Calculated properties

crystal	symmetry	system	functional	remark	result
Pd₂TeSeO₆	#8	under uniaxial strain of +1% in the [010] direction	rVV10	doubtful	electron effective mass 1.04 electron masses
Mn₂Co₃Au₃	#47	-	DFT-r2SCAN	-	bulk modulus 143 GPa
Pt₇Sb	#225	-	DFT-PBEsol	-	formation energy -0.11 eV per atom
C6H4BrNO2	P-1	at 1.5 GPa	M08-HX	-	theoretical smallest direct gap 6.715 eV
MgHf3Ir2NiIn2	Amm2	-	r2SCAN+rVV10	-	theoretical band gap 0.00 eV
Ba₂Ag₂Te₂Se	#12	-	OFR2	-	formation energy -1.18 eV per atom
In6NP3As2	Pm	-	LAK	doubtful: it includes the strain energy of another functional's geometry	formation energy -0.32 eV per atom
Al₂B₂P₃Sb	#160	-	LAK	-	theoretical band gap 1.15 eV